compound, symmetry, functional, remark, largest local magnetic moment (spin contribution) [μB]
Ni₄B₄ClF₁₉, "C2, #5", r²SCAN+rVV10, not the ground state, 1.768
PtNi₃O₆, "R3, #146", r²SCAN+rVV10, -, 1.607